MoBr* dissociation to Mo* and Br* on the Si-terminated (112) surface of tetragonal MoSi2 / optB88-vdW//rev-vdW-DF2 (remark: the same calculation in rev-vdW-DF2 missed its lab check) / transition-state energy relative to the adsorbed reactant 0.92 eV